Simulation summary

When Al4BaO7 [Pnma, orthorhombic] is calculated with r²SCAN, the nearest neighbours (Al–O) is 1.72 Å and the nearest neighbours (Ba–O) is 2.76 Å.

When ThLuS2 [R-3m, rhombohedral] is calculated with r²SCAN, the nearest neighbours (Lu–S) is 2.67 Å and the nearest neighbours (Th–S) is 2.91 Å.

We ran r²SCAN on La3Ga3Si [Imm2] and found that its nearest neighbours (Ga–Si) is 2.44 Å, its nearest neighbours (Ga–Ga) is 2.51 Å, its nearest neighbours (La–Ga) is 3.21 Å and its nearest neighbours (La–Si) is 3.21 Å.

When MgMnVP2O8F2 [P1, triclinic] is calculated with r²SCAN+U, the nearest neighbours (P–O) is 1.49 Å, the nearest neighbours (V–O) is 1.78 Å, the nearest neighbours (V–F) is 1.85 Å, the nearest neighbours (Mg–F) is 1.94 Å and the nearest neighbours (Mn–O) is 2.00 Å.

When WMn4Al3 [P4/mmm] is calculated with r²SCAN, the nearest neighbours (Mn–Al) is 2.51 Å and the nearest neighbours (W–Mn) is 2.54 Å.

We ran r²SCAN on Zn2Rh4FeZr [P4/mmm, tetragonal] and found that its nearest neighbours (Fe–Rh) is 2.60 Å, its nearest neighbours (Rh–Zn) is 2.60 Å and its nearest neighbours (Zr–Rh) is 2.70 Å.

We ran r²SCAN on Ru5TaSc4 [P4/mmm, tetragonal] and found that its nearest neighbours (Ta–Ru) is 2.70 Å and its nearest neighbours (Sc–Ru) is 2.72 Å.

We ran r²SCAN on MoYSi [Pnma, orthorhombic] and found that its nearest neighbours (Mo–Si) is 2.58 Å and its nearest neighbours (Y–Si) is 2.88 Å.

We ran r²SCAN on Cu2CeLaGe2 [P-3m1, trigonal] and found that its nearest neighbours (Cu–Ge) is 2.47 Å, its nearest neighbours (Ce–Cu) is 3.17 Å and its nearest neighbours (La–Ge) is 3.23 Å.

When Pd4Ca4Si3 [C2/c, monoclinic] is calculated with r²SCAN, the nearest neighbours (Pd–Si) is 2.45 Å and the nearest neighbours (Ca–Pd) is 2.93 Å.

We ran r²SCAN on Zn3AuHf [Pnma, orthorhombic] and found that its nearest neighbours (Au–Zn) is 2.59 Å, its nearest neighbours (Zn–Zn) is 2.64 Å and its nearest neighbours (Hf–Zn) is 2.86 Å.

We ran r²SCAN on Nb4Ta3Zr [P4/mmm, tetragonal] and found that its nearest neighbours (Ta–Nb) is 2.85 Å and its nearest neighbours (Zr–Nb) is 2.92 Å.

When Cu3Ni2Ca [P6/mmm, hexagonal] is calculated with r²SCAN, the nearest neighbours (Ni–Cu) is 2.44 Å and the nearest neighbours (Ca–Ni) is 2.86 Å.

When YPt7Sn2Ge2 [I4/mmm] is calculated with r²SCAN, the nearest neighbours (Pt–Ge) is 2.43 Å, the nearest neighbours (Pt–Sn) is 2.75 Å and the nearest neighbours (Y–Pt) is 2.77 Å.

We ran r²SCAN on InPd4Sr [F-43m, cubic] and found that its nearest neighbours (Pd–Pd) is 2.70 Å, its nearest neighbours (Pd–In) is 3.18 Å and its nearest neighbours (Sr–Pd) is 3.18 Å.

When Np2CrBa3O9 [P-3m1, trigonal] is calculated with r²SCAN, the nearest neighbours (Cr–O) is 2.02 Å, the nearest neighbours (Np–O) is 2.15 Å and the nearest neighbours (Ba–O) is 2.95 Å.

When Zr3Hf3Sc [P6_3/m, hexagonal] is calculated with r²SCAN, the nearest neighbours (Hf–Hf) is 3.13 Å, the nearest neighbours (Hf–Zr) is 3.14 Å and the nearest neighbours (Sc–Zr) is 3.17 Å.

When Zn6Ti [R-3m, rhombohedral] is calculated with r²SCAN, the nearest neighbours (Zn–Zn) is 2.46 Å and the nearest neighbours (Ti–Zn) is 2.72 Å.

When Nb2Sr4O9 [P-1, triclinic] is calculated with r²SCAN, the nearest neighbours (Nb–O) is 1.86 Å and the nearest neighbours (Sr–O) is 2.33 Å.

We ran r²SCAN on CoFeHf2 [Fm-3m, cubic] and found that its nearest neighbours (Hf–Co) is 2.73 Å and its nearest neighbours (Hf–Fe) is 2.73 Å.

We ran r²SCAN on Ag2CoSc3 [Cmmm, orthorhombic] and found that its nearest neighbours (Sc–Co) is 2.75 Å and its nearest neighbours (Sc–Ag) is 2.84 Å.

We ran r²SCAN on GaZn4Au3Ca2 [P-4m2, tetragonal] and found that its nearest neighbours (Au–Zn) is 2.52 Å, its nearest neighbours (Zn–Ga) is 2.58 Å and its nearest neighbours (Ca–Zn) is 3.22 Å.

We ran r²SCAN+rVV10 on K2SeI6 [I4/m, tetragonal] and found that its nearest neighbours (Se–I) is 2.82 Å and its nearest neighbours (K–I) is 3.64 Å.

We ran r²SCAN+rVV10 on EuLiFr2Br6 [Fm-3m, cubic] and found that its nearest neighbours (Li–Br) is 2.71 Å, its nearest neighbours (Eu–Br) is 2.84 Å and its nearest neighbours (Fr–Br) is 3.93 Å.

When PdSrBaSi [R3m, rhombohedral] is calculated with r²SCAN+rVV10, the nearest neighbours (Pd–Si) is 2.51 Å, the nearest neighbours (Sr–Pd) is 3.20 Å and the nearest neighbours (Ba–Si) is 3.32 Å.

When In3Nb4Y2C3 [C2/c, monoclinic] is calculated with r²SCAN, the nearest neighbours (Nb–C) is 2.16 Å, the nearest neighbours (Y–C) is 2.51 Å and the nearest neighbours (In–In) is 2.93 Å.

We ran r²SCAN on Au2Pt2Pd5 [P-1, triclinic] and found that its nearest neighbours (Pd–Pt) is 2.75 Å, its nearest neighbours (Pd–Pd) is 2.77 Å and its nearest neighbours (Pd–Au) is 2.80 Å.

When Ba2SbTe5 [I4mm] is calculated with r²SCAN+rVV10, the nearest neighbours (Sb–Te) is 2.96 Å and the nearest neighbours (Ba–Te) is 3.65 Å.

When Nb4RuS8 [P6_3/mmc, hexagonal] is calculated with r²SCAN, the nearest neighbours (Ru–S) is 2.40 Å and the nearest neighbours (Nb–S) is 2.45 Å.

We ran r²SCAN+rVV10 on C4H9NaO7 [P-1] and found that its nearest neighbours (H–O) is 0.97 Å, its nearest neighbours (H–C) is 1.09 Å, its nearest neighbours (C–O) is 1.23 Å and its nearest neighbours (Na–O) is 2.34 Å.

We ran r²SCAN+rVV10 on AgTl3Cs4Br8 [R-3m, rhombohedral] and found that its nearest neighbours (Ag–Br) is 3.04 Å, its nearest neighbours (Tl–Br) is 3.28 Å and its nearest neighbours (Cs–Br) is 3.51 Å.

When In2Cs3I5Br2 [I4/mmm, tetragonal] is calculated with r²SCAN+rVV10, the nearest neighbours (In–Br) is 2.83 Å, the nearest neighbours (In–I) is 2.99 Å, the nearest neighbours (Cs–Br) is 3.52 Å and the nearest neighbours (Cs–I) is 3.94 Å.